DFT results

RPBE//rev-vdW-DF2 predicts that atomic N adsorbed on Ru(0001) precovered with 11.8 F per nm² (1.02 nm² cell) (remark: the same calculation in rev-vdW-DF2 missed its lab check on clean surfaces) has a formation energy with NH3(g) and H2(g) as reference states of 1.05 eV and an adsorption energy relative to that on the clean surface (positive = destabilized) of 0.99 eV.